Calculated properties

With LAK with a full core hole on r2SCAN geometries, we obtain for an O atom (neighbours Ga at 1.83 Å (which has 4 O), Ga at 1.87 Å (5 O), Ga at 2.01 Å (6 O)) in In-Ga-Zn oxide (amorphous, 1:4:1 metal atomic ratio) (defect-free, melt-quenched sample 2, broadened by 1 eV, energy scale aligned to the experimental peak of ZnO) (remark: not checked against measurements; a learned potential made the glass) an oxygen K-edge photoabsorption cross section at peak 1 of 2 of 1.37 Mb and an absolute height of the 2nd of 2 peaks in the oxygen K-edge absorption spectrum of 0.66 Mb. With r2SCAN-D4/SMD//B3LYP-D4, we obtain for the aqueous oxidation of the Ge-Si bond of Ge(SiH3)2(OH)-SiH3 (a cluster model of SiGe) by H2O2 (3 further explicit waters, etchant at 1 mol/L, multistep oxidation) (remark: this method missed its lab check; ωB97M-V's barriers for Ge and SiGe are far above those from measured etch rates) a largest free energy barrier at 25 °C measured from the reactants or any preceding minimum of 65.5 kJ/mol and a log10 of the per-bond transition state theory rate in s⁻¹ at 25 °C in 1 M etchant of 1.3. With ωB97M-V//ωB97X-D3(BJ), we obtain for gaseous WCl4(OiPr)2 (name: tetrachlorodiisopropoxotungsten) a Cl 3p contribution to the hole orbital after ionisation without geometry relaxation of 100 % and a r.m.s. radius of the orbital that loses an electron on vertical ionisation of 2.2 angstrom. With r2SCAN+rVV10, we obtain for the band of the Ge-Cl stretch of Cl bonded to Ge (8 modes per cell) on Ge(100)-(2×1)-Cl phase with all dimers doubly occupied as Cl–Ge–Ge–Cl (in-plane cell area of 1.3 nm²) a mean bond length ⟨r⟩ of the stretching bonds of 2.152 angstrom and a Cartesian force constant of the bonded pair projected onto the bond axis of 13.6 eV/Å². With transition-state theory on rev-vdW-DF2//r2SCAN+rVV10, we obtain for the etch step CH3F(g) → CH3 (on 2 Ag) + F (on 3 Ag) (CH3F breaking its C-F bond) on uncovered Ag(111) surface (surface area of 1.15 nm² per cell) (remark: not checked against measurements) a log10 of the reaction rate per free site (s⁻¹) from the gas at 1 Torr and 25 °C of -17.6, a log10 of the reaction rate per free site (s⁻¹) from the gas at 1 Torr and 250 °C of -8.1, a log10 of the reaction rate per free site (s⁻¹) from the gas at 1 Torr and 600 °C of -2.7, a log10 of the first-order rate constant in s⁻¹ for reaction of the adsorbed reactant at 25 °C of -10.5 and a log10 of the first-order rate constant in s⁻¹ for reaction of the adsorbed reactant at 250 °C of -0.3. With transition-state theory with Eckart tunneling on PBE0-D3(BJ)//ωB97X-D3(BJ), we obtain for the gas-phase protolysis NiCp2 + CH3SH → Ni(CH3S)Cp + CpH (remark: the same calculation in ωB97M-V missed its lab check on rates) a log10(k∞/cm³ molecule⁻¹ s⁻¹) at 100 °C of -21.0, a log10(k∞/cm³ molecule⁻¹ s⁻¹) at 200 °C of -19.4, a log10(k∞/cm³ molecule⁻¹ s⁻¹) at 300 °C of -18.3 and a log10(k∞/cm³ molecule⁻¹ s⁻¹) at 400 °C of -17.6. Calculations on the aqueous cleavage of the Si-Si bond of Si(SiH3)F2-SiH3 (a cluster model of silicon) by HF2⁻ (1 further explicit water, etchant at 1 mol/L, an alternative to the lowest path found, associative path) with DLPNO-CCSD(T)/CBS//B3LYP-D4 plus ωB97M-V/SMD solvation (remark: this method missed its lab check; rough, as a constrained structure stands in for a saddle; with so few waters the barrier may be far off) yield a largest free energy barrier at 25 °C measured from the reactants or any preceding minimum of 66.7 kJ/mol. With r2SCAN+rVV10, we obtain for single Sc atom on freestanding 1H-phase WSe2 monolayer with both Se atoms removed from each of two neighbouring columns (at the highest point of the minimum-energy path through the sheet) an atom–sheet distance, measured from the sheet's mid-plane of 0.46 angstrom, a Bader charge of Sc of 1.42 e, a minimum Sc–W separation of 2.49 angstrom, a minimum Sc–Se separation of 2.73 angstrom and a ΔE_def(sheet) of 1.22 eV. With r2SCAN-D4/SMD//B3LYP-D4, we obtain for Si–O bond cleavage in Si(OH)2F-OSiH3 (a cluster model of SiO2) by F⁻ in aqueous solution (1 additional explicit water molecule(s), etchant 1 mol/L, associative pathway) (remark: this method missed its lab check; with so few waters the barrier may be far off) a largest free energy barrier at 25 °C measured from the reactants or any preceding minimum of 54.0 kJ/mol and a log10 of the per-bond transition state theory rate in s⁻¹ at 25 °C in 1 M etchant of 3.3. Calculations on an O atom (bonded to 1 In and 2 Ga; 3.50 Å from the defect) at interstitial H (charge +1; as a hydroxyl; nearest metals Ga at 2.3 Å, Ga at 2.4 Å, In at 2.5 Å, Ga at 3.0 Å and In at 3.0 Å) in amorphous indium-gallium oxide (1:2 In:Ga) with r2SCAN (remark: such values missed their lab check; a learned potential made the glass) yield a C_Q(¹⁷O) of 5.31 MHz and an EFG asymmetry parameter η of 0.12. Calculations on a Si vacancy close to the interface between pseudomorphic Si and the underlying Si0.75Ge0.25(001) (interface 1, 2.1 Å into Si0.75Ge0.25, 4×Si coordination) with HSE06 (remark: one site in one model; a nearby site is lower; a lower state of another sort isn't counted; this method missed its lab check) yield a vertical CTL from q = 0 to q = -1 with respect to the Si0.75Ge0.25 VBM of 0.67 eV, a Franck-Condon relaxation energy in charge state -1 after the vertical transition from 0 of 0.20 eV, a vertical CTL from q = -1 to q = 0 with respect to the Si0.75Ge0.25 VBM of 0.37 eV, a Franck-Condon relaxation energy in charge state 0 after the vertical transition from -1 of 0.11 eV and a configuration-coordinate difference ΔQ between the 0 and -1 charge states of 3.4 amu^½ Å. Calculations on B on Ga's site next to S on N's site in wurtzite GaN (P63mc) (charge +1, Cs symmetry, local vibrational mode: the 2nd highest of 8) with HSE06 at r2SCAN's lattice yield a harmonic wavenumber ν̃ of 815 1/cm. Calculations on the reaction MeCpH* → (MeCp)* + H* on Si-terminated ZrSi2(021) (axes c < a < b) (MeCpH: 1-methylcyclopentadiene) with harmonic transition-state theory on RPBE//rev-vdW-DF2 yield a decadic logarithm of the forward rate coefficient in s⁻¹ at 200 °C of 8.6, a decadic logarithm of the forward rate coefficient in s⁻¹ at 300 °C of 9.6, a decadic logarithm of the forward rate coefficient in s⁻¹ at 400 °C of 10.3, a log₁₀(k_−1/s⁻¹), reverse step, per site with θ = 1 for each reacting adsorbate, T = 300 °C of 5.1 and a log10 of the reaction probability per gas-surface collision at 300 °C of -9.0. With HSE06, we obtain for interstitial Mn in GaAl7N8 (Cm) (an ordered alloy) (remark: a lower state may be missing; less sure for a partly filled d or f shell; a charge may not be stable; the host's gap may be too narrow; this method missed its lab check) a (3+/4+) transition level above the valence band of 0.08 eV, a (3+/4+) transition level below the conduction band of 5.15 eV, a (-/0) acceptor level above the valence band of 4.94 eV, a (-/0) acceptor level below the conduction band of 0.29 eV, a (2-/-) double acceptor level above the valence band of 5.01 eV and a (2-/-) double acceptor level below the conduction band of 0.22 eV. With rev-vdW-DF2//r2SCAN+rVV10, we obtain for the etch step (*N)3Si(NH2) + HCl(g) → (*N)3SiCl + NH3(g) (HCl replacing NH2) on β-Si3N4(10-10) (NH2: 4.5 nm⁻², NH: 4.5 nm⁻²) (simulation cell of 1.32 nm²) (remark: r2SCAN+rVV10 missed its lab check on barriers; a higher saddle may lie on the way; a lower path may exist; the saddle covers only a later part of the step) a ΔE‡ measured from the separated reactants of -0.18 eV. With DD-RSH-CAM, we obtain for the point defect Ce_Ga in ordered Ga0.75Al0.25P (#215) (alloy with ordered site occupancies) a minimum Ce–P interatomic distance in charge state 0 of 2.72 angstrom and a Δr(Ce) from the lattice site, q = 0 of 0.18 angstrom. Calculations on the reaction Ru(CH3)Cp(CO)2* → Ru(cyclo[CCHCHCHCH])(CH3)(CO)2* + H* on Ru(0001) precovered with 6.3 CH3 per nm² (1.59 nm² cell) with harmonic transition-state theory on RPBE//rev-vdW-DF2 (remark: the layer rearranges into a higher form than its reference, and a lower one may exist; the search may have missed a lower arrangement of the layer; any barrier to entering the layer is left out; may be too fast, as any rise to the separated fragments isn't counted) yield a log10 of the reactive sticking coefficient at 300 °C, neglecting site blocking by the layer of -28.1. Calculations on Zr randomly substituted for Rh in metallic rhodium (#225) (concentration of 12.0 per 100 host sites) with r2SCAN on PBEsol geometries yield an approximate percentage of the projected density of states at EF on Rh atoms of 97 % and an approximate percentage of the projected density of states at EF on Zr atoms of 3 %. With PBE0-D3(BJ)//ωB97X-D3(BJ), we obtain for the product complex of the gas-phase ligand exchange MoO2(acac)2 + BCl3 → MoO2(acac)Cl + BCl2OC(CH3)(CHC(CH3)(O)) (singlet; acac: acetylacetonate) (remark: not checked against measurements) an enthalpy minus the summed enthalpies of the isolated reactants, all at 298 K of -146.0 kJ/mol. Calculations on gaseous Ca(C12H26O6)(hfac)2 (C12H26O6 has SMILES COCCOCCOCCOCCOCCOC) (from the crystal with space group C2/c, 4 formula units per primitive cell, hypothetical packing copied from the Ba analogue) with rev-vdW-DF2 yield a permanent dipole moment of 0.48 D and an average Ca–O bond length of 2.606 angstrom. With PBEsol on r2SCAN+rVV10 geometries, we obtain for a freestanding Ga2O3 membrane with (100) faces and 6 cation layers, taken from the β polymorph (C2/m) (p(2×1), bare surfaces, 1 In_Ga per 35 Å² cell in the top cation layer, hkl on a = 12.2, b = 3.0, c = 5.8 Å) (remark: the same calculation in r2SCAN+rVV10 missed its lab check) a ΔE_seg(In) relative to the middle of the film, < 0 if favorable of -0.378 eV per In. With r2SCAN ΔSCF on HSE06 geometries, we obtain for a Ga atom (bonded to 5 O at 1.90 to 2.08 Å; 2.1 Å from the defect's centre; 7.0 Å into the β-Ga2O3 from the other interface) at an O vacancy (charge 0; 6.0 Å into the β-Ga2O3 from the interface) in a stack of amorphous Al2O3 on β-Ga2O3(-201) (remark: atoms' shifts narrowly missed their lab check; one small model of the interface; the glass has partly ordered) a ΔEB(Ga 2p) relative to the same atom in the defect-free system of 0.04 eV. With DD-PBE0 on HSE06 geometries, we obtain for a V_O-Ti_Zr pair in monoclinic zirconium oxide (charge +1, spin 1/2, on the O site with 3 Zr at a mean 2.09 Å, about C1 symmetry, nucleus: O with 1 Ti at 1.95 Å and 2 Zr at 2.11 to 2.17 Å, 1.95 Å from the atom with the most spin) (remark: the sign means little, as η is near 1) an oxygen-17 quadrupole coupling constant (QCC) of -1.27 MHz. Calculations on the Mn-for-Mo substitution at the coincidence interface of Ti(0001) on tetragonal MoSi2(110) (substitutional solute on the most compressed Mo site, one solute atom per 0.71 nm² of interface, 4:9 surface-cell coincidence, in-plane rotation of 0.1°, in-plane strains of 2.8% and 2.5% in Ti) with r2SCAN (remark: not checked against measurements; an idealized interface, with no sites tried inside the Ti) yield a segregation energy relative to a substitutional site in bulk MoSi2 (negative = favorable segregation) of -0.38 eV.